DFT results

When P4/nmm NaMgAs(101) on I4/mmm Pr2O2Te(101), fit 3 is calculated with r2SCAN+rVV10, the work of separation is 1.03 J/m², the shortest distance across is 1.92 Å and the interface dipole is 0.892 eV.
We ran r2SCAN+rVV10 on SiSe2(110) (Ibam) deposited on Ge(100) (Fd-3m) and found that its work of separation is 0.304 J/m², its shortest distance across is 2.76 Å and its interface dipole is -0.684 eV.
We ran r2SCAN+rVV10 on BaAl2O4(0001) (P6_322) deposited on KCuO2(010) (Cmcm) and found that its work of separation is 1.47 J/m², its shortest distance across is 1.89 Å and its interface dipole is 3.67 eV.
We ran r2SCAN+rVV10 on ZrS3(001) (P2_1/m) deposited on Bi2Se3(0001) (R-3m) and found that its work of separation is 0.288 J/m², its shortest distance across is 3.59 Å and its interface dipole is -0.0768 eV.
When Li2S(111) (Fm-3m) deposited on BaO2H2(001) (P2_1/c) is calculated with r2SCAN+rVV10, the work of separation is 0.906 J/m² and the shortest distance across is 1.93 Å.
We ran r2SCAN+rVV10 on CoGa(110) (Pm-3m) deposited on BeTe(110) (F-43m) (remark: this method failed a lab check: work of separation) and found that its work of separation is 1.05 J/m².
We ran r2SCAN+rVV10 on Cu2SnTe3(101) (Imm2) deposited on HfO2(111) (Fm-3m) (remark: this method failed a lab check: work of separation) and found that its work of separation is 0.557 J/m².
We ran r2SCAN+rVV10 on CaTiO3(010) (Pnma) deposited on Bi2GeO5(100) (Cmc2_1) and found that its work of separation is 1.81 J/m², its shortest distance across is 1.98 Å and its interface dipole is -0.227 eV.